## ordered MgSn$_{0.5}$Si$_{0.5}$N$_2$ (I-4), -4.5% biaxial strain in the (001) plane
evGW@r2SCAN results
calculated band gap: 4.24 eV

## WSTe (Cm)
HSE results
calculated band gap: 0.91 eV

## Co$_2$InAg$_3$Al$_4$ (Amm2)
HISS results
calculated band gap: 0.00 eV

## B6NP5 (Pmm2), -1.5% biaxial strain in the (001) plane
DD-RSH-CAM results
calculated band gap: 1.70 eV

## Mg$_2$GaVO$_6$ (R3)
TM results
calculated band gap: 2.01 eV

## Fe$_3$Co$_6$Ni$_2$Pd$_4$ (Cm), Cm order with 33% unlike pairs
HSEsol results
calculated band gap: 0.00 eV

## ZrTiS3Se (Cm)
SCAN+rVV10 results
calculated band gap: 0.18 eV

## Rb$_3$ReH$_6$ (Fm-3m)
AM05 results
calculated band gap: 0.00 eV

## ZrAu$_2$Al (P6$_3$/mmc), -1.6% biaxial strain in the (0001) plane
HSE results
calculated band gap: 0.00 eV

## Sc$_2$CuC$_2$ (C2/m), -3% uniaxial strain along [001]
GGA-PBEsol results
calculated band gap: 0.00 eV

## GaAl2Te3 (C2/m)
r2SCANh results
calculated band gap: 2.20 eV

## ScBiO4 (Cmmm)
GLLB-SC results
calculated band gap: 2.16 eV